{"compound": "amorphous HfO₂ surface with an OH density of 6.7 nm⁻²", "system": "reaction C2H3O2* + H2 → AcOH + H* at a full inhibitor layer of acetic acid (bound by AcOH + OH* → C2H3O2* + H2O; 6.7 per nm²), 1.19 nm² periodic slab model", "method": "rev-vdW-DF2//r2SCAN+rVV10", "remark": "r2SCAN+rVV10 missed its lab check on layers' densities and losses; an approximate top, which may be no true saddle; an unconfirmed saddle; one patch of a glass that a learned potential made", "activation barrier from the adsorbed state [eV]": 2.01, "saddle-point energy relative to the isolated reactants [eV]": 1.91}
{"compound": "α-cristobalite SiO2(101) with 4.9 single silanols per nm²", "system": "reaction O-GaEt2* + H2O + H2O → O-GaEt(OH)* + C2H6 + H2O (co-reactant's ligand exchange; following O-H* + GaEt3 → O-GaEt2* + C2H6; the grafted Ga is bonded to one O and one OH of the surface), 1.63 nm² cell", "method": "rev-vdW-DF2//r2SCAN+rVV10", "remark": "r2SCAN+rVV10 missed its lab check on barriers", "activation energy from the adsorbed state [eV]": 1.01, "energy of the transition state above the separated reactants [eV]": -0.35, "reverse barrier from the adsorbed products [eV]": 0.69}
{"compound": "hydroxylated monoclinic ZrO₂(-111) with 4.5×10¹⁴ cm⁻² bridging OH groups", "system": "reaction O-H* + Ti(NMe2)4 → O-Ti(NMe2)3* + HNMe2 (first ligand exchange), 1.33 nm² simulation cell", "method": "RPBE//r2SCAN+rVV10", "remark": "r2SCAN+rVV10 missed its lab check on barriers", "activation energy from the adsorbed state [eV]": 0.26, "energy of the transition state above the separated reactants [eV]": 2.05, "reverse barrier from the adsorbed products [eV]": 0.41, "overall activation energy, largest rise from any state to a later one, with desorption included [eV]": 2.05}
{"compound": "clean InP (110) facet", "system": "reaction Si (adatom) + In (top layer) → Si (top layer) + In (adatom) (an adatom's exchange into the top layer), 1.47 nm² simulation cell", "method": "r2SCAN+rVV10", "remark": "not checked against measurements", "energy barrier [eV]": 0.49, "barrier for the reverse reaction [eV]": 1.74}
{"compound": "fluorinated alpha-Al₂O₃(0001), 15.3 F/nm²", "system": "ligand transfer F* + BCl3 → Cl* + BFCl2, which hands Cl to a top Al atom (originally bonded to 3 O and 3 F; already with 1 Cl in place of as many F), in-plane supercell area: 1.37 nm2", "method": "ωB97M-V//r2SCAN+rVV10", "remark": "r2SCAN+rVV10 missed its lab check on barriers; a surface atom is also pulled from its site", "activation energy from the adsorbed state [eV]": 2.26, "ΔETS (relative to the separated reactants) [eV]": 1.90, "reverse barrier from the adsorbed products [eV]": 0.17}
{"compound": "Si(111) with a full layer of H, one on each top Si atom", "system": "etch step (*Si)2SiF2 + H2O(g) → (*Si)SiF2(OH) + *SiH (H2O breaking the Si-Si back bond; once the site has reacted with 1 HF), in-plane supercell area: 1.15 nm2", "method": "ωB97M-V//r2SCAN+rVV10", "remark": "r2SCAN+rVV10 missed its lab check on barriers", "activation energy from the adsorbed state [eV]": 1.35, "ΔETS (relative to the separated reactants) [eV]": 1.13, "reverse activation barrier, Ea,rev [eV]": 2.00, "effective barrier, defined as the largest rise from any state to a later state [eV]": 1.35}
{"compound": "clean Ge(001)-2×1", "system": "reaction Si2H6(g) → Si2H5* + H* (dissociative adsorption; Si2H5 goes to the Ge atom and H to the Ga atom) at the two atoms of one dimer (bare Ge and bare Ga), 2.56 nm² cell", "method": "RPBE//r2SCAN+rVV10", "remark": "r2SCAN+rVV10 missed its lab check on barriers", "activation energy from the adsorbed state [eV]": 0.60, "energy of the transition state above the separated reactants [eV]": 0.86, "barrier for the reverse reaction [eV]": 1.14, "energetic span of the reaction path (largest rise from any state to a later one) [eV]": 0.86}
{"compound": "fluorosilicate glass (SiOF) with 7% F (modelled as Si36F8O68)", "system": "reaction Si-O + NH3 → Si-NH2 + H-O of one molecule with one Si-O bond, at the bond with the lowest transition state found", "method": "r2SCAN on r2SCAN+rVV10 geometries", "remark": "barely checked against measurements; the glass is a bond-switching model; probably about 0.2 eV too low, to judge by coupled cluster on molecules; includes the molecule's move from another atom, where it may react more easily", "Ea (from the molecule's lowest state next to the bond) [eV]": 0.84}
{"compound": "F-terminated Si₀.₅Ge₀.₅(100)-(2×1) with one F per dimer atom", "system": "etch step (*Ge)(*GeF)(*Si)SiF + HF(g) → (*Ge)(*GeF)SiF2 + *SiH (HF breaking the Si-Si back bond), initial d(Si–F) = 1.59 Å, d(Si–Si) = 2.35 Å, d(Si–Ge) = 2.39 and 2.47 Å at the reacting Si, 2.35 Å bond cleaved, 1.22 nm² supercell", "method": "HSE06-D3(BJ)//r2SCAN+rVV10 with a ωB97M-V cluster correction", "remark": "r2SCAN+rVV10 missed its lab check on barriers; one random arrangement of the alloy", "activation energy from the adsorbed state [eV]": 1.80, "ΔETS vs. isolated reactants [eV]": 1.30, "reverse activation barrier [eV]": 2.21}
{"compound": "a-SiCN:H with 21 at.% H (modeled as Si₄₆N₃₂C₂₆H₂₈)", "system": "reaction Si-C + H2O → Si-OH + H-C of one molecule with one Si-C bond, mean value for 3 representative bonds", "method": "r2SCAN on r2SCAN+rVV10 geometries", "remark": "barely checked against measurements; the glass is a bond-switching model; this glass's gap and easiest reactions may be those of defects; probably about 0.2 eV too low, to judge by coupled cluster on molecules; many such bonds gave no path; at some sites it includes the molecule's move from another atom, where it may react more easily", "Ea (from the molecule's lowest state next to the bond) [eV]": 1.43}
{"compound": "hydrogen-covered germanium (110) surface", "system": "reaction SiH2Cl2(g) + H* → SiHCl2* + H2(g) (exchange with a surface group; the two bonds swap partners) at a surface Ge atom, 1.36 nm² simulation cell", "method": "rev-vdW-DF2//r2SCAN+rVV10", "remark": "not checked against measurements", "activation energy from the adsorbed state [eV]": 2.05, "energy of the transition state above the separated reactants [eV]": 1.83, "reverse barrier from the adsorbed products [eV]": 2.25, "overall activation energy, largest rise from any state to a later one, with desorption included [eV]": 2.05}
{"compound": "Si(001)-(2×1):H surface, apart from the reacting sites", "system": "reaction SiHCl3(g) → SiHCl2* + Cl* (dissociative adsorption; SiHCl2 goes to the C atom and Cl to the Si atom) at the two atoms of one dimer (bare Si and bare C), 2.36 nm² simulation cell", "method": "r2SCAN+rVV10", "remark": "this method missed its lab check on barriers", "activation energy from the adsorbed state [eV]": 0.26, "energy of the transition state above the separated reactants [eV]": -0.13, "barrier for the reverse reaction [eV]": 2.37, "energetic span of the reaction path (largest rise from any state to a later one) [eV]": 0.26}
{"compound": "Ru(0001) with 1.0 Cl/nm² on the terrace", "system": "etch step *RuCl + *Cl → RuCl2(g) (the Ru is an adatom, and takes Cl from the terrace), in-plane supercell area: 1.01 nm2", "method": "RPBE//r2SCAN+rVV10", "remark": "not checked against measurements; a higher saddle may lie on the way", "reaction barrier [eV]": 0.79, "reverse barrier from the adsorbed products [eV]": 0.44}
{"compound": "amorphous Si₃N₄ with 4.3 NH₂ and 4.3 NH per 100 Å² of surface", "system": "reaction [C5H7O2]* + Ru(EtCp)(dmpd) → dmpd* + [C5H7O2]Ru(EtCp) (Ru(EtCp)(dmpd) = (2,4-dimethylpentadienyl)(ethylcyclopentadienyl)ruthenium) at a full inhibitor layer of acetylacetone (enol) (bound by Hacac + NH2* → C5H7O2* + NH3; 3.4 per nm²), less one molecule per cell,, 1.16 nm² periodic slab model", "method": "rev-vdW-DF2//r2SCAN+rVV10", "remark": "not checked against measurements; crowded by its periodic images; from a constrained structure, not a true saddle; its edge-sharing tetrahedra may be unusually reactive; one patch of a glass that a learned potential made; the slab has a lower form", "activation barrier from the adsorbed state [eV]": 7.08}
{"compound": "amorphous TiO₂ surface with an OH density of 4.1 nm⁻²", "system": "reaction Ru(dmbd)(CO)3 → Ru(dmbd)(CO)2* + CO (Ru(dmbd)(CO)3 = tricarbonyl(2,3-dimethylbutadiene)ruthenium), 1.46 nm² periodic slab model", "method": "optB88-vdW//r2SCAN+rVV10", "remark": "r2SCAN+rVV10 missed its lab check on barriers; one patch of a glass that a learned potential made", "activation barrier from the adsorbed state [eV]": 1.72, "saddle-point energy relative to the isolated reactants [eV]": 0.55}
{"compound": "clean TiN(100)", "system": "reaction triazole → C2H2N3* + H* (by N-H scission, with the H going to the surface's N; triazole = 1,2,4-triazole), 1.16 nm² periodic slab model", "method": "rev-vdW-DF2//r2SCAN+rVV10", "remark": "r2SCAN+rVV10 missed its lab check on barriers", "activation barrier from the adsorbed state [eV]": 0.30, "saddle-point energy relative to the isolated reactants [eV]": -0.73}
{"compound": "bare (111) face of copper", "system": "reaction Hf(NMe2)4 → C8H23HfN4* + H* (by C-H scission; Hf(NMe2)4 = tetrakis(dimethylamido)hafnium) at a full inhibitor layer of CF3COOH (bound by CF3COOH → C2O2F3* + ½ H2; 6.1 per nm²), 1.48 nm² periodic slab model", "method": "r2SCAN+rVV10", "remark": "not checked against measurements; a higher saddle may lie on the way; a surface atom is drawn up, over an unknown barrier; an unconfirmed saddle; the adsorbed precursor is ionized, so this holds only at about one per cell; the inhibitors move aside, over an unknown barrier", "activation barrier from the adsorbed state [eV]": 3.25}
{"compound": "bare Ge(001)-2×1 surface", "system": "reaction 2 P (top layer) → P2(g) + a dimer vacancy (desorption of a group V dimer) at the two atoms of one dimer (bare P and bare P), 2.56 nm² simulation cell", "method": "HSE06-D3(BJ)//r2SCAN+rVV10", "remark": "not checked against measurements; its electronic state is in doubt; no saddle was found", "energy barrier [eV]": 4.64}
{"compound": "ScF3(100) at its fivefold site", "system": "ligand transfer F* + AlCl(CH3)2 → CH3* + AlFCl(CH3), which hands CH3 to a top Sc atom (originally bonded to 5 F), 1.62 nm² cell", "method": "HSE06-D3(BJ)//r2SCAN+rVV10", "remark": "r2SCAN+rVV10 missed its lab check on barriers; a higher saddle may lie on the way; a lower path may exist; the barrier may be largely the molecule's release from another site", "activation energy from the adsorbed state [eV]": 0.81, "ΔETS (relative to the separated reactants) [eV]": -1.43, "reverse barrier from the adsorbed products [eV]": 0.19}
{"compound": "a-SiCN:H with 39 at.% H (modeled as Si₃₆N₂₂C₂₈H₅₄)", "system": "reaction Si-N + HBr → Si-Br + H-N of one molecule with one Si-N bond, at the bond with the lowest TS energy found", "method": "r2SCAN on r2SCAN+rVV10 geometries", "remark": "barely checked against measurements; the glass is a bond-switching model; probably about 0.2 eV too low, to judge by coupled cluster on molecules", "Ea (from the molecule's lowest state next to the bond) [eV]": 0.33}
{"compound": "amorphous SiBCN with 8% H (modelled as Si28B24N54C8H10)", "system": "reaction B-N + NH3 → B-NH2 + H-N of one molecule with one B-N bond, at one 1.45 Å bond picked as typical, with the attacked B bonded to 2 N and 1 C, and the leaving N to 1 B and 2 Si at angles of 104° and 116° to the bond", "method": "rev-vdW-DF2 on r2SCAN+rVV10 geometries", "remark": "barely checked against measurements; the glass is a bond-switching model; other bonds change too; this glass's gap and easiest reactions may be those of defects; probably about 0.2 eV too low, to judge by coupled cluster on molecules; includes the molecule's move from another atom, where it may react more easily; the attacked bond doesn't fully break", "Ea (from the molecule's lowest state next to the bond) [eV]": 3.37}
{"compound": "Ag(111) at zero adsorbate coverage", "system": "etch step SF6(g) → 3 F (each on 2 Ag) + SF3 (near the surface, with no covalent bond to it), where the SF3 is held as a cation (SF6 breaking its S-F bond), in-plane supercell area: 1.15 nm2", "method": "r2SCAN+rVV10", "remark": "not checked against measurements; a structure isn't fully relaxed", "activation energy from the adsorbed state [eV]": 0.44, "ΔETS (relative to the separated reactants) [eV]": 0.17, "reverse activation barrier, Ea,rev [eV]": 1.91, "effective barrier, defined as the largest rise from any state to a later state [eV]": 0.44}
{"compound": "amorphous Ta₂O₅ surface with an OH density of 4.7 nm⁻²", "system": "reaction C5H13O3Si* + H2 → C5H14O3Si + H* at a full inhibitor layer of trimethoxy(propyl)silane (bound by Si(nPr)(OMe)3 + H* → SiC5H13O2* + CH4O; 1.6 per nm²), 1.27 nm² periodic slab model", "method": "rev-vdW-DF2//r2SCAN+rVV10", "remark": "r2SCAN+rVV10 missed its lab check on layers' densities and losses; one patch of a glass that a learned potential made; the slab has a lower form", "activation barrier from the adsorbed state [eV]": 1.84, "saddle-point energy relative to the isolated reactants [eV]": 1.77, "final-state energy with products adsorbed, relative to reactants at infinite separation [eV]": 1.70, "reaction energy between isolated reactants and isolated products [eV]": 2.85, "by-product desorption energy [eV]": 1.15}
{"compound": "hydroxyl-covered wurtzite ZnO(0001) (bridging OH coverage 5.6 nm⁻²)", "system": "reaction O-H* + Hf(NMe2)4 → O-Hf(NMe2)3* + HNMe2 (Hf(NMe2)4 = tetrakis(dimethylamido)hafnium), 1.08 nm² periodic slab model", "method": "r2SCAN+rVV10", "remark": "this method missed its lab check on barriers; crowded by its periodic images; includes a rearrangement of the surface; the polar slab has an unscreened field", "activation barrier from the adsorbed state [eV]": 0.52}